Computed values

According to LAK on r2SCAN geometries, an O atom (bonded to 2 In, 1 Ga and 1 Zn at 1.98 to 2.44 Å) in a-InGaZnO₄ model prepared by cooling at 3 K/ps (quenched structure 4, no defects) (remark: such values missed their lab check; a learned potential made the glass) has a ¹⁷O quadrupolar coupling constant C_Q of 2.39 MHz.